DFT results

Ni3Al2Sb2 [R-3m] | GGA-PBEsol | net magnetic moment μ: 0.00 μB per atom
barium ruthenate [#31] | r2SCAN, with faces that a learned potential relaxed and DFT didn't | nanoparticle formation energy ΔE_f at a size of 5 nm, using slab models relaxed only with a machine-learned interatomic potential: -1.919 eV per atom